Calculated properties

Task: estimate the r2SCAN meta-GGA result for a (100)-oriented surface of C in Fd-3m, #227 (outermost C atom, slab thickness 19.6 Å, interlayer spacing at the cut 0.89 Å, surface reconstruction in a 2.52 × 5.03 Å² cell).
Answer: net Bader charge -0.05 e

Q: What does r2SCAN meta-GGA give for the (10-11) surface of Re in P63/mmc (16.8 Å slab, cut between atomic planes 1.75 Å apart, reconstructed in a cell of 5.24 × 5.51 Å at 105°, for the outermost Re atom) (remark: in r2SCAN the structure is unstable, or nearly so, even before it's strained)?
A: The net Bader charge is -0.10 e and the d_min(Re-Re) is 2.547 angstrom.